Calculated properties

- wurtzite BeSe, (11-20) surface plane, 3.7 Å thick film: LDA E_vac − E_CBM 3.0 eV